Calculated properties

Crystal & Functional & Remark & log10 of an upper bound on the high-pressure-limit rate coefficient in cm³ molecule⁻¹ s⁻¹ at 100 °C & log10 of an upper bound on the high-pressure-limit rate coefficient in cm³ molecule⁻¹ s⁻¹ at 200 °C & log10 of an upper bound on the high-pressure-limit rate coefficient in cm³ molecule⁻¹ s⁻¹ at 300 °C & log10 of an upper bound on the high-pressure-limit rate coefficient in cm³ molecule⁻¹ s⁻¹ at 400 °C \\
\hline
insertion reaction TiCl4 + SiH2 → Ti(SiH2Cl)Cl3 in the gas phase & collision theory for hard spheres 5 Å across & not checked against measurements; no saddle was found, and the real rate may be far lower; may be far slower at low pressure & -9.4 & -9.3 & -9.3 & -9.2 \\